First-principles data

Si(100)-(2×1) with Cl-saturated dimers (1 Cl on each dimer Si), one impact of a neutral 15 eV Ar atom, incident along the normal, aimed at a point 0.1 Å from the highest Si atom, on a line that passes 0.75 Å from Cl 1.9 Å above the top and 0.10 Å from Si at the top, slab at 0 K by RPBE on r²SCAN geometries (remark: not checked against measurements; one trajectory, not a mean) => lasting energy change (of the relaxed slab and whatever left it, at rest, over the untouched slab and the free projectile) 4.78 eV